Computed values

CdTe (F-43m), [100] compression with full transverse and shear relaxation by r2SCAN meta-GGA (remark: past the first instability in r2SCAN) => min. Cd-Te distance at max. stress (neighbors defined at zero strain) 2.85 Å, maximum Cd–Te bond length at peak stress (bonds as defined in the unstrained crystal) 2.85 Å